Simulation summary

Sc$_4$TiO$_4$Se$_4$(100) surface (C2/m), t$_{film}$ = 13.1 Å / AM05 (remark: doubtful: it includes the strain energy of another functional's geometry) / surface energy 0.82 J/m²
Mg$_6$Pt$_5$Ag(001) surface (P2/m), t$_{film}$ = 13.7 Å / r2SCAN meta-GGA / surface energy 1.28 J/m²
Hf$_3$TiP$_4$(11-20) surface (P3m1), t$_{film}$ = 5.4 Å / HSE06 hybrid DFT (remark: doubtful: it includes the strain energy of another functional's geometry) / surface energy 1.81 J/m²
Mg$_2$SSe(010) surface (Pmmn), t$_{film}$ = 16.0 Å / optB86b-vdW (remark: doubtful: it includes the strain energy of another functional's geometry) / surface energy 0.57 J/m²
Au$_2$AgInSb(11-20) surface (P3m1), t$_{film}$ = 8.6 Å / r²SCAN+SOC (remark: doubtful: it includes the strain energy of another functional's geometry) / surface energy 0.56 J/m²
TiCrAlC(11-20) surface (P-6m2), t$_{film}$ = 4.4 Å / HSE06 hybrid DFT (remark: doubtful: it includes the strain energy of another functional's geometry) / surface energy 2.42 J/m²
HgZnSSe(11-20) surface (R3m), t$_{film}$ = 8.1 Å / DFT-LDA (remark: doubtful: it includes the strain energy of another functional's geometry) / surface energy 0.30 J/m²
Nb8Pt (I4/mmm), (110) surface, 13.7 Å film / HSEsol (remark: doubtful: it includes the strain energy of another functional's geometry) / surface energy 2.93 J/m²
Pd$_2$Au$_4$In$_3$(001) surface (C2/c), t$_{film}$ = 10.2 Å / GGA-PBEsol / surface energy 0.93 J/m²
Sb$_4$Se$_3$Te$_3$(010) surface (Immm), t$_{film}$ = 9.1 Å / PET-OMAD-S (machine-learned potential) / surface energy 0.17 J/m²
PtAl4Ge (P4/mmm), (101) surface, 10.3 Å film / r²SCAN+SOC (remark: doubtful: it includes the strain energy of another functional's geometry) / surface energy 0.98 J/m²
rock-salt NpSe(001) surface, t$_{film}$ = 11.4 Å / DFT-LDA (remark: doubtful: it includes the strain energy of another functional's geometry) / surface energy 1.02 J/m²
GaAl3P3As (P3m1), (11-20) surface, 3.9 Å film / r2SCAN meta-GGA / surface energy 0.72 J/m²
Sc$_2$PdCu(110) surface (P4/mmm), t$_{film}$ = 6.9 Å / PET-OMAD-S (machine-learned potential) / surface energy 1.28 J/m²
SnBiSe3 (P21/m), (010) surface, 4.0 Å film / r2SCAN meta-GGA / surface energy 0.26 J/m²
Co$_5$GeSi$_4$(110) surface (P4/m), t$_{film}$ = 9.1 Å / GGA-PBEsol / surface energy 1.63 J/m²